Calculated properties

[DFT (PBEsol)] Ag2Ba2CS (space group P-6m2), (11-20) facet, 6.4 Å thick film: work function = 3.11 eV
[LDA+U] RuOCl2, Fe incorporated on the Ru sublattice (FeRu) in a sheet, -1% in-plane biaxial strain, 25% Fe doping (remark: doubtful: the k-mesh, or the interpolation on it, may be too coarse): work function = 6.45 eV
[DFT (LDA)] SnHfS2Se2 (space group Pm), isolated sheet, 1 monolayer: work function = 6.04 eV
[DFT (PBE)] PtAu intermetallic (space group P4/mmm), (110) facet, 6.0 Å thick film: work function = 5.53 eV
[DFT (PBE)] HfNbC2 (space group P4/mmm), (110) surface, 4.6 Å film: work function = 3.19 eV
[hybrid DFT (HSE06)] Bi, film with its surfaces parallel to the (11-20) planes, thickness of about 12 Å, with substitution of the outermost Bi by Sn (remark: doubtful: this k-mesh is coarse for a metal): work function = 3.96 eV
[DFT (r2SCAN)] vanadium molybdenum nitride VMoN2 (space group P-3m1), (10-10) facet, 7.2 Å thick film: work function = 4.43 eV
[DFT (PBEsol)] LaFe2Ge2 (space group I4/mmm), (101) surface, 3.8 Å film (remark: doubtful): work function = 4.74 eV
[PBE+D3(BJ)] 3R-MoSSe (space group R3m), sheet, 4 layers (remark: doubtful): work function = 3.59 eV
[DFT (PBEsol)] InSn, (010) film, about 10 Å thick ({110} on the underlying cubic axes), with Al for the outermost In: work function = 4.08 eV
[DFT (PBE)] Ag, (0001) film, about 7 Å thick: work function = 4.61 eV
[DFT (PBEsol)] ReFe3 intermetallic (space group P63/mmc), (0001) facet, 4.0 Å thick film: work function = 4.90 eV
[DFT (PBEsol)] tantalum germanide TaGe2, film with its surfaces parallel to the (0001) planes, roughly 9 angstroms thick: work function = 4.40 eV
[DFT (r2SCAN)] Cd2SSe (space group P4/nmm), (100) facet, 6.0 Å thick film (remark: doubtful): work function = 4.92 eV
[DFT (PBE)] PbSnSe2Te, neutral Se-on-Te antisite in a sheet, 35-atom cell (remark: doubtful): work function = 5.36 eV
[revPBE] NbTaAsP (space group Imm2), (100) facet, 10.1 Å thick film: work function = 4.58 eV